DFT results

Mg6Cd2O in Fm-3m was studied in r2SCAN+rVV10, for its lowest face, where its surface energy equals 0.80 J/m² and its work function equals 4.02 eV.
Pr2MoC2 in No. 136 was studied in r²SCAN (remark: 4f moments left out), where its net magnetic moment equals 0.00 μB/atom.
Within r2SCAN+rVV10, the (111) CsAu2Bi2 surface in No. 11 is found to have a surface energy of 0.49 J/m2.
Ag2CdZn3Ga2S8 in No. 1 was studied in the study of doping limits (r2SCAN, against HSE06's band edges), where its n-type doping limit below the conduction-band bottom equals 0.73 eV, its p-type doping limit above the valence-band top equals 0.68 eV and its lower doping limit equals 0.68 eV.